compound & space group & system & theory & remark & result \\
\hline
gas-phase dissociative electron attachment e⁻ + HfCl2(NMe2)2 → HfCl(NMe2)2⁻ + Cl & - & - & r2SCAN-D4//ωB97X-D3(BJ) & not checked against measurements & thermodynamic threshold energy at 0 K 5.16 eV \\
bare monoclinic ZrO2(-111) & - & C atom (in C4F4; bonded to 2 F and C, and to O of the surface) of reacted hexafluorobutadiene (split into C4F4 (on O and Zr) and 2 × F (on Zr)), coverage 0.75 per nm² & HSE06 ΔSCF on r2SCAN+rVV10 geometries & its lab check passed, but had no case like this; other products may be lower & binding energy E$_b$ of the carbon 1s level with respect to the vacuum level of the surface without adsorbates (calibrated to one measured line) 296.40 eV \\
GaPtHf & P$\bar{6}$2c & r2SCAN-relaxed structure & PBEsol + Boltzmann transport with a constant relaxation time & the same calculation in r2SCAN missed its lab check on Hall coefficients for a constant mean free path; a component's sign depends on the scattering that is assumed; so anisotropic that a polycrystal's value can lie far from the mean & low-field ordinary Hall constant at 295 K for a field applied along the a direction (positive if hole-like) -5.31 ×10⁻¹⁰ m³/C; R$_H$ (ordinary, B → 0, B ∥ c, T = 295 K, negative if electron-like) 12.5 ×10⁻¹⁰ m³/C; ordinary ⟨R$_H$⟩ (295 K, B → 0, orientation average) 0.616 ×10⁻¹⁰ m³/C \\
pristine monoclinic HfO$_2$(001) & - & etch step *HfF2 + HF(g) → *HfF2-F + H (on 1 O) (HF splitting its H-F bond; once the site has reacted with 2 HF), in-plane supercell area: 1.06 nm2 & ωB97M-V//r2SCAN+rVV10 & not checked against measurements; other bonds change too; the surface is metastable, as it has a lower form & ΔE$_{rxn}$ for the same dissociation from isolated reactants to the lowest-energy product located (not necessarily the bonding shown in the equation) -1.72 eV \\
the gas-phase dissociation Se(vinyl)Cl → Se(vinyl) + Cl & - & - & B2GP-PLYP-D3(BJ)//ωB97X-D3(BJ) & not checked against measurements & D_0 2.48 eV \\
In-Ga-O in the amorphous phase (In:Ga at. ratio 1:1) & - & O atom (bonded to 2 In and 1 Ga; 3.12 Å from the defect) at interstitial H (charge -1; as H on metal; nearest metals Ga at 1.6 Å, Ga at 2.5 Å, Ga at 2.5 Å, In at 2.9 Å and Ga at 3.2 Å) & r2SCAN meta-GGA & such values missed their lab check; a learned potential made the glass; usually not the lowest form at this charge & ¹⁷O NMR quadrupolar coupling parameter C_Q 5.64 MHz; asymmetry parameter of the nuclear quadrupole interaction 0.39 \\
CH$_2$NH adsorbed on the Si-terminated CoSi$_2$(111) surface & - & - & r2SCAN+rVV10//rev-vdW-DF2 & the same calculation in rev-vdW-DF2 missed its lab check on binding energies & harmonic Gibbs free energy of adsorption at 10 Pa and 200 °C -0.53 eV; harmonic Gibbs free energy of adsorption at 10 Pa and 300 °C -0.25 eV; harmonic Gibbs free energy of adsorption at 10 Pa and 400 °C 0.02 eV \\
clean (2 × 1) Si(001) surface & - & band of the Ge-H stretch of GeH bonded to three Si (one mode per cell) at the reacting site after the step SiH2Cl2(g) → SiHCl2* + H* (at neighbouring atoms of two dimers in one row (bare Ge and bare Ge)), slab model with a cell area of 2.4 nm² & DFT (PBEsol) & the product may have lower forms & average length of the bonds undergoing the stretching vibration 1.549 Å \\
gaseous GaMe3(AsH3)⁺ & - & doublet, cation of: (arsine)trimethylgallium & ωB97X-D3(BJ) & - & zero-point vibrational energy (ZPVE) 3.559 eV \\
S at the symmetric tilt GB in hcp Ru with boundary plane (10$\bar{1}$1) and tilt axis [1$\bar{2}$10] & - & substitutional (Ru replaced), solute loading 2.53 atoms per nm² & LAK + Landauer transport & the same calculation in r2SCAN missed its lab check on pure metals' clean boundaries; may not be converged & change in specific resistance relative to the clean grain boundary 0.31 fΩ m²; resistance-area product 0.598 fΩ m²; mean electron reflectance 49.3 %; areal Landauer conductance 0.8251 ×10¹⁵ S/m² \\
SnSe$_2$ on GaSe (antiparallel heterobilayer, AbbA BaC stacking) & - & registry given bottom first, anions in caps, strained to a shared lattice constant a & r2SCAN+rVV10 & not checked against measurements & interlayer separation measured between the facing planes of atoms 3.249 Å; electrostatic potential difference (vacuum above minus vacuum below) -59.3 mV; rigid-layer shear mode frequency 13.4 cm-1; rigid-layer LBM frequency 25.5 cm-1; electron transfer from the bottom layer to the top layer 1.95 ×10¹² cm⁻² \\
O-transfer channel of the gas-phase MoO$_2$Br$_2$ + CO reaction leading to MoOBr$_2$ + CO$_2$ & - & - & CCSD(T)//ωB97X-D3(BJ) & the same calculation in ωB97M-V missed its lab check on activation energies; its basis overbinds saddles with such heavy atoms, so the barrier is probably too low & Δ‡H at 298 K (singlet PES, referenced to separated reactants) 134.8 kJ mol⁻¹ \\